When the (100) surface of SrCaTi2O6 (I-42m) (10.8 Å film) is calculated with PBE, the electron affinity is 3.6 eV.
When the (10-10) surface of α-NaS (P-62m) (17.7 Å film) is calculated with revTPSS, the electron affinity is 3.2 eV.
When Cd4ZnTe5(11-20) (R3m) (9.1 Å thick layer) is calculated with PBEsol, the electron affinity is 3.8 eV.
We ran HSE06@PBE on the (11-20) surface of Li2NbBiO6 (R-3) (7.8 Å film) and found that its electron affinity is 5.8 eV.
We ran r2SCAN+rVV10 on a sheet of BN (P-6m2) (3 layers) and found that its electron affinity is 1.1 eV. Experimentally, BN (cubic, F-43m) has an electron affinity of -0.3 eV.
When LaCuOSe(100) (P4/nmm) (8.0 Å thick layer) is calculated with HSE06, the electron affinity is 1.9 eV.
We ran PBE on Ga2Al2As3Sb(11-20) (R3m) (4.2 Å thick layer) and found that its electron affinity is 3.7 eV.
We ran revPBE on Sc2CSe(11-20) (R-3m) (5.3 Å thick layer) and found that its electron affinity is 3.2 eV.